According to PBEsol, LiAgS2 [Pnnm, no. 58] has a cell parameter a of 6.086 angstrom, a cell parameter along the b axis of 6.662 angstrom, a lattice parameter c of 3.549 angstrom, a theoretical density of 4.130 g/cc and an average distance from each atom to its closest neighbor of 2.438 angstrom.